Calculated properties

CoPdNi4 (C2/m, #12) (+3% uniaxial strain along [100], other dimensions held) was studied in PET-OMat-S (machine-learned potential), where its elastic strain energy equals 8.119 meV/atom and its σ_uniaxial (tensile > 0) equals 7.240 GPa. Hf2NbSe3Te3 (P3m1, #156) (+2% biaxial strain in the (0001) plane, other dimensions held) was studied in rev-vdW-DF2 (remark: doubtful), where its elastic strain energy equals 7.650 meV/atom. BaNb2O6 (Pmma, #51) (-1.6% biaxial strain in the (010) plane) was studied in r²SCAN, where its elastic strain energy equals 8.061 meV/atom and its average in-plane stress (tensile positive) equals -5.449 GPa. Within LDA, chalcopyrite MgSiAs2 (-4.5% biaxial strain in the (100) plane, other dimensions held) is found to have an elastic strain energy of 44.84 meV/atom and an average in-plane stress (tensile positive) of -7.544 GPa. Within SevenNet-l3i5+D3(BJ) (machine-learned potential), C4F6 (R-3m, #166) (+3% biaxial strain in the (0001) plane) is found to have an elastic strain energy of 1.737 meV/atom and an average in-plane stress (tensile positive) of 0.647 GPa. Cu4Al (R-3m) (+1.8% shear strain between [0001] and [11-20]) was studied in EAM (force field), where its elastic strain energy equals 0.622 meV/atom and its σ_shear equals 0.894 GPa. Ga6AsP5 (C222, #21) (-1.6% uniaxial strain along [010]) was studied in GFN1-xTB (tight binding), where its elastic strain energy equals 1.238 meV/atom and its σ_uniaxial (tensile > 0) equals -1.076 GPa. Au2Ag3 (Immm, #71) (+5.4% shear strain between [010] and [100]) was studied in PET-OMAD-S (machine-learned potential), where its elastic strain energy equals 7.144 meV/atom and its σ_shear equals 2.566 GPa. Ca2Au2AsSb (P3m1, #156) (+1% biaxial strain in the (0001) plane) was studied in MACE-MPA-0 (machine-learned potential), where its elastic strain energy equals 2.032 meV/atom and its average in-plane stress (tensile positive) equals 1.303 GPa. wurtzite ZnTe (P63mc) (-2% uniaxial strain along [11-20]) was studied in Stillinger-Weber (force field), where its elastic strain energy equals 1.951 meV/atom and its σ_uniaxial (tensile > 0) equals -1.116 GPa. TaWN2 (P-6m2) (-2.4% biaxial strain in the (0001) plane) was studied in PET-OMat-S (machine-learned potential), where its elastic strain energy equals 23.24 meV/atom and its average in-plane stress (tensile positive) equals -14.61 GPa. Fe2CoPt2Ni3 (Pmmm) (-2.25% uniaxial strain along [100], other dimensions held) was studied in EAM (force field), where its elastic strain energy equals 3.979 meV/atom and its σ_uniaxial (tensile > 0) equals -4.907 GPa. Within r²SCAN, Mg6SnO8 (Fm-3m, #225) (+0.75% biaxial strain in the (001) plane) is found to have an elastic strain energy of 0.789 meV/atom and an average in-plane stress (tensile positive) of 1.913 GPa. Within r2SCAN+D3(BJ), S (P3_221, #154) (+0.5% uniaxial strain along [0001]) is found to have an elastic strain energy of 0.225 meV/atom and a σ_uniaxial (tensile > 0) of 0.716 GPa. LaY2B6 (R-3m) (+2% biaxial strain in the (0001) plane) was studied in r²SCAN (remark: doubtful), where its elastic strain energy equals 4.031 meV/atom. Within MACE-MPA-0 (machine-learned potential), Li2CaZrAs4 (P4mm) (+1.5% biaxial strain in the (110) plane) is found to have an elastic strain energy of 3.164 meV/atom and an average in-plane stress (tensile positive) of 1.694 GPa. Ga5Al2P4Sb3 (R3m, #160) (+1.2% biaxial strain in the (10-10) plane) was studied in GGA-PBEsol, where its elastic strain energy equals 2.694 meV/atom and its average in-plane stress (tensile positive) equals 1.501 GPa. Within r2SCAN+rVV10, Sc2STe2 (R-3m) (+1.6% biaxial strain in the (0001) plane, other dimensions held) is found to have an elastic strain energy of 4.298 meV/atom and an average in-plane stress (tensile positive) of 1.720 GPa. TcPdO4 (P2_1/c, #14) (+3% biaxial strain in the (001) plane) was studied in GGA-PBEsol (remark: doubtful: two programs disagree under PBEsol), where its elastic strain energy equals 12.99 meV/atom. Within MACE-MPA-0 (machine-learned potential), NiPt6In (P4/mmm) (-1% biaxial strain in the (100) plane) is found to have an elastic strain energy of 2.006 meV/atom and an average in-plane stress (tensile positive) of -2.108 GPa. AgIn5 (Cmmm) (+1.6% biaxial strain in the (100) plane) was studied in PET-OMat-S (machine-learned potential) (remark: doubtful: it relaxed to a cell whose proportions differ from the given one's by over 8%), where its elastic strain energy equals 1.423 meV/atom and its average in-plane stress (tensile positive) equals 0.500 GPa. Within PET-MAD-S 1.6 (machine-learned potential), AlB2 (P6/mmm) (+2.4% shear strain between [11-20] and [1-100]) is found to have an elastic strain energy of 3.256 meV/atom and a σ_shear of 5.196 GPa. Within SevenNet-l3i5+D3(BJ) (machine-learned potential), Li2TeCl6 (P-31m, #162) (+1.5% uniaxial strain along [1-100]) is found to have an elastic strain energy of 0.648 meV/atom and a σ_uniaxial (tensile > 0) of 0.576 GPa. Within PET-OMat-S (machine-learned potential), MnIn2SnO6 (R3, #146) (+3% biaxial strain in the (10-10) plane, other dimensions held) is found to have an elastic strain energy of 20.78 meV/atom and an average in-plane stress (tensile positive) of 8.033 GPa. Within SevenNet-l3i5 (machine-learned potential), cubic double perovskite Sr2AlTaO6 (-2% uniaxial strain along [110]) is found to have an elastic strain energy of 4.032 meV/atom and a σ_uniaxial (tensile > 0) of -5.349 GPa. WCrSi4C6 (P3m1, #156) (+2.4% biaxial strain in the (0001) plane) was studied in SevenNet-l3i5 (machine-learned potential), where its elastic strain energy equals 14.05 meV/atom and its average in-plane stress (tensile positive) equals 8.285 GPa. BaZnSi (P6_3/mmc, #194) (+1.2% biaxial strain in the (10-10) plane) was studied in MACE-MPA-0 (machine-learned potential), where its elastic strain energy equals 2.156 meV/atom and its average in-plane stress (tensile positive) equals 1.032 GPa. Cu2AuGaSe4 (I-42m, #121) (-1% biaxial strain in the (100) plane) was studied in GGA-PBEsol, where its elastic strain energy equals 0.338 meV/atom and its average in-plane stress (tensile positive) equals -0.283 GPa. Zn6STe5 (P3m1, #156) (-3% biaxial strain in the (10-10) plane) was studied in r²SCAN, where its elastic strain energy equals 16.16 meV/atom and its average in-plane stress (tensile positive) equals -3.143 GPa. Within r²SCAN, MgGa2SSe3 (P1, #1) (-1% uniaxial strain along [001]) is found to have an elastic strain energy of 0.488 meV/atom and a σ_uniaxial (tensile > 0) of -0.572 GPa. Within PET-OMat-S (machine-learned potential), Ti4InAs3 (P63/mmc) (+2% biaxial strain in the (11-20) plane) is found to have an elastic strain energy of 5.787 meV/atom and an average in-plane stress (tensile positive) of 2.503 GPa. Within EAM (force field), TaMoCo4Al2 (P4/mmm, #123) (+0.75% biaxial strain in the (001) plane) is found to have an elastic strain energy of 0.116 meV/atom and an average in-plane stress (tensile positive) of 0.230 GPa.